First-principles data

PET-MAD-S 1.6 (machine-learned potential) run on Zr2N2S in P63/mmc finished: elastic stiffness constant C44 = 52.31 GPa, Poisson's ratio (Hill) = 0.341, polycrystalline longitudinal elastic wave velocity vl = 6.531 km/s, transverse sound velocity vt of the polycrystalline aggregate = 3.211 km/s, elastic-constant Debye temperature TD = 439.2 K
DFT (PBE) run on TiVCu3Pb3 in P4mm finished: net spin moment = 0.31 μ_B/atom
DFT (PBEsol) run on ordered AlP0.5Sb0.5 in P-4m2, +1.2% shear strain between [110] and [001] finished: computed lowest direct bandgap = 0.513 eV
DFT (PBE) run on YGaO3 in R-3c finished: mass density = 6.038 g/cm^3, average nearest-neighbor distance ⟨dNN⟩ = 2.039 Å, length of lattice vector a = 5.492 Å, c-axis lattice parameter = 13.05 Å, ⟨dNN⟩ (Ga site, 6-fold coordination) = 1.994 Å
PBE+D3(BJ) run on ReMoS2Se2 in Pm finished: average volume per atom = 18.3 A^3/atom
r2SCAN meta-GGA run on TaCo2 in Fd-3m, -1% biaxial strain in the (111) plane finished: electronic density of states near the Fermi level (within about 0.2 eV) = 0.870 states/eV per atom, degree of spin polarisation around EF = 11.44 %, highest spin moment of any atom = 1.424 μ_B
revPBE run on Ga2NP in P3m1, +3% biaxial strain in the (0001) plane, other dimensions held (remark: doubtful: it includes the strain energy of another functional's geometry) finished: strain energy Es = 8.546 meV/atom
DFT (PBEsol) run on TaNb2C3 in R32, +1.5% uniaxial strain along [0001] finished: wavenumber of the lowest-lying optical phonon at the Brillouin zone centre (negative if imaginary) = 159.2 cm⁻¹